Simulation summary

At the r2SCAN+rVV10 level, Sr2Ca2Be3(SO4)F12 [#1] shows a mean atomic volume of 12 Å³/atom.
According to DFT (r2SCAN), Mg6GeSe8 [#225] has a calculated smallest valence-to-conduction band separation at the same k-point of 0.45 eV.